DFT-PBEsol gives a neutral V_Mg center (next to 10 Mg and 2 Zn) in Mg14ZnSi [P-6m2] (supercell size: 32 atoms) a density of states within about 0.4 eV of the Fermi level of 0.403 states/eV per atom.
OFR2 gives Ta3TiMo2Pt2 [I4mm] a density of states within about 0.4 eV of the Fermi level of 0.763 states/eV per atom.